Computed values

| Formula | Space group | System | Method | Remark | Result |
|---|---|---|---|---|---|
| AuAg | P4/nmm | - | DFT-HSE06 | doubtful | mean Fermi velocity 11.60 10⁵ m/s |
| ZnN2 | C2/m | on the lattice of HgN2 | DFT-PBEsol | doubtful: the gap is so narrow that the bands may be crossed or inverted | computed band gap 0.12 eV |